First-principles data

Q: What does r²SCAN+rVV10 give for orthorhombic intermetallic BaInBi3 (space group Pmn2_1)?
A: The mean Bader charge (Ba) is 1.28 e, the mean Bader charge (In) is 0.09 e and the mean Bader charge (Bi) is -0.45 e.

Task: estimate the DFT-r2SCAN result for rhombohedral intermetallic Ti2V2Mo3 (space group R-3m).
Answer: site moments (Ti) 0.44 μB and site moments (V) 1.14 μB

Q: What does DFT-r2SCAN give for tetragonal SrLaGe4 (strontium lanthanum germanide) (space group I-4m2)?
A: The absorption of a small sphere in water (400 to 700 nm) is 16 μm²/μm³ and the absorption of a small sphere in water (700 to 1350 nm) is 5.0 μm²/μm³.

Task: estimate the DFT-r2SCAN result for tetragonal intermetallic WFe2Ir (space group I-4m2).
Answer: mean Bader basin volume (W) 14.1 Å³, mean Bader basin volume (Fe) 10.6 Å³ and mean Bader basin volume (Ir) 18.1 Å³

Q: What does DFT-r2SCAN give for Ba3Cu2Zn (space group P4/mmm)?
A: The absorption of a small sphere in water (400 to 700 nm) is 26 μm²/μm³ and the absorption of a small sphere in water (700 to 1350 nm) is 13 μm²/μm³.

Q: What does DFT-r2SCAN give for monoclinic Fe2Ca2Si2N (space group C2/m)?
A: The plasma frequency is 1.88 eV, the rms Fermi velocity is 2.46 ×10⁵ m/s, the resistivity times mean free path is 36.8 ×10⁻¹⁶ Ω m², the lowest plasma frequency is 1.64 eV, the highest plasma frequency is 2.00 eV and the resistivity times mean free path along best axis is 32.8 ×10⁻¹⁶ Ω m².

Task: estimate the DFT-r2SCAN result for Y5Au4Zn (space group P4/mmm).
Answer: elastic constant (C11) 131 GPa, elastic constant (C12) 67.5 GPa, elastic constant (C13) 65.7 GPa, elastic constant (C33) 127 GPa, elastic constant (C44) 37.8 GPa and elastic constant (C66) 39.9 GPa

Task: estimate the DFT-r2SCAN result for tetragonal CaPt3P (calcium platinum phosphide) (space group P4/nmm).
Answer: elastic constant (C11) 240 GPa, elastic constant (C12) 79.5 GPa, elastic constant (C13) 122 GPa, elastic constant (C33) 269 GPa, elastic constant (C44) 56.5 GPa and elastic constant (C66) 56.4 GPa

Task: estimate the DFT-r2SCAN result for Ti2IrSi2 (space group P4/mbm) (remark: metallic, and in good metals electrons carry most of the heat).
Answer: bulk over shear modulus 1.53, longitudinal sound speed 6.82 km/s, transverse sound speed 4.03 km/s, mean sound speed 4.46 km/s, Debye temperature 544 K and minimum lattice thermal conductivity 1.4 W/(m K)

Q: What does r²SCAN+rVV10 shifted to the HSE06 gap give for triclinic C8H28Cl8N4O2Sn (space group P-1)?
A: The refractive index at long wavelengths is 1.70, the electronic permittivity is 2.89, the refractive index at 589 nm is 1.72, the birefringence at long wavelengths is 0.020, the birefringence at 589 nm is 0.022 and the Abbe number is 44.

Q: What does DFT-r2SCAN give for orthorhombic Ca3IrSi3 (calcium iridium silicide) (space group Cmcm)?
A: The resistivity times mean free path along worst axis is 81.2 ×10⁻¹⁶ Ω m².

Q: What does DFT-r2SCAN give for tetragonal NiThPH (space group P4/nmm)?
A: The permittivity at 633 nm (ε1) is -2.8 and the permittivity at 633 nm (ε2) is 26.

Task: estimate the DFT-r2SCAN result for tetragonal intermetallic WMnAl2 (space group P4mm).
Answer: states at the Fermi level 0.25 per eV per atom

Q: What does r²SCAN+U give for YCoFeO5 (space group P21/c)?
A: The bulk over shear modulus is 2.18, the longitudinal sound speed is 7.43 km/s, the transverse sound speed is 3.96 km/s, the mean sound speed is 4.43 km/s, the Debye temperature is 595 K and the minimum lattice thermal conductivity is 1.7 W/(m K).

Task: estimate the DFT-r2SCAN result for orthorhombic intermetallic Pd13In3 (space group Amm2).
Answer: states at the Fermi level 0.55 per eV per atom

Task: estimate the r²SCAN+U shifted to the HSE06 gap result for V2Si4O11 (space group P-1).
Answer: refractive index at long wavelengths 1.73, electronic permittivity 2.99, refractive index at 589 nm 1.75, birefringence at long wavelengths 0.139, birefringence at 589 nm 0.156 and Abbe number 39

Task: estimate the DFT-r2SCAN result for monoclinic ZrRb2Si2O7 (space group P2_1/m).
Answer: electrons per atom (filled shells, O 2p) 5.1 and band centre from the valence band top (filled shells, O 2p) -2.29 eV

Q: What does r²SCAN+U give for hexagonal Zn2Co3O8 (zinc cobalt oxide) (space group P6_3mc)?
A: The hole mass (in the ab plane) is 8.1 m_e and the hole mass (along c) is 15 m_e.

Task: estimate the DFT-r2SCAN result for tetragonal intermetallic Ca3Au2In (space group P4/mmm).
Answer: plasma frequency 5.63 eV, rms Fermi velocity 7.53 ×10⁵ m/s, resistivity times mean free path 13.2 ×10⁻¹⁶ Ω m², lowest plasma frequency 4.48 eV, highest plasma frequency 6.13 eV and resistivity times mean free path along best axis 11.1 ×10⁻¹⁶ Ω m²

Q: What does DFT-r2SCAN give for V4Mn5Ru (space group P4/mmm)?
A: The reflectance (450 nm) is 53 %, the reflectance (550 nm) is 52 %, the reflectance (633 nm) is 51 % and the reflectance (650 nm) is 51 %.

Q: What does DFT-r2SCAN give for CsHg2F8 (space group Immm)?
A: The sizes of spin moments (with spin-orbit coupling, Hg) is 0.15 μB.

Q: What does DFT-r2SCAN give for tetragonal intermetallic Sr2CaPt4Ga3 (space group P-4m2)?
A: The computed band gap is 0.00 eV.

Task: estimate the r²SCAN+rVV10 result for trigonal AuNb2Te4 (gold niobium telluride) (space group P3m1).
Answer: shear modulus 23.5 GPa, Young's modulus 60.7 GPa, Poisson ratio 0.29, density 8.18 g/cm³, hydrostatic bulk modulus 48.2 GPa and universal anisotropy index 0.63

Q: What does r²SCAN+U+rVV10 give for LiFe2Cl6 (space group C2)?
A: The energy of formation is -1.26 eV/atom.